[HSEsol] KReBr6 (R-3): largest spin moment on one atom = 1.778 μB
[DFT (r2SCAN)] HCoOCl (P63mc), (11-20) surface, 4.9 Å film: largest spin moment on one atom = 2.532 μB